Calculated properties

formula; symmetry; method; remark; maximum zone-center phonon frequency (no LO-TO splitting) [cm^-1]
BeTe₂Zn; Pmc2₁, #26; DFT-PBEsol; without LO-TO splitting; 476